First-principles data

r2SCAN+rVV10 predicts that Si-Sn co-doped m-HfO$_{2}$ (P21/c), 6.25 cat% Si and 6.25 cat% Sn (stress-free, one quasi-random Hf28Si2Sn2O64 cell) has a mean BEC of Si of 4.26 e, a mean BEC of Hf of 5.09 e, a mean BEC of Sn of 4.51 e and a mean BEC of O of -2.50 e.